Ac2NOCl (space group P3m1) / DD-RSH-CAM / computed energy gap: 3.51 eV
CaLa$_{2}$PbO$_{6}$ (space group R$\bar{3}$, No. 148) / DD-r2SCANH / computed energy gap: 4.94 eV
BiGaAs2 (space group R3m), on the lattice of BiSbAs2 / r2SCAN+rVV10 / computed energy gap: 0.00 eV
C$_{18}$H$_{8}$N$_{4}$Se$_{2}$ (space group C2/m, No. 12) / r2SCAN+D3(BJ) / computed energy gap: 0.00 eV